Calculated properties

With DD-PBE0 on HSE06 geometries, we obtain for interstitial N in monoclinic ZrO2 (P21/c) (charge -2, spin 1/2, about C1 symmetry, nucleus: Zr with 7 O at 2.08 to 2.40 Å and 1 N at 2.12 Å, 2.12 Å from the atom with the most spin) (remark: this charge is never the stable one; the isotropic part is numerically unsure by about 3 MHz; the isotropic part lacks core polarization) an isotropic ⁹¹Zr hyperfine coupling a of 11.8 MHz.
With DD-PBE0 on HSE06 geometries, we obtain for H_i–H_i in hafnium zirconate (Pc) (polar orthorhombic phase, Hf and Zr in alternate (001) planes, charge -1, spin 1/2, about C1 symmetry, nucleus: Zr with 7 O at 2.06 to 2.33 Å and 1 H at 2.22 Å, 3.71 Å from the atom with the most spin) (remark: hardly checked against measurements for such a metal; this charge is never the stable one; much of the isotropic part may be the PAW potential's error; the isotropic part is numerically unsure by about 3 MHz; the orbital term is left out, and may be large; the isotropic part lacks core polarization) an isotropic ⁹¹Zr hyperfine coupling a of 14.4 MHz.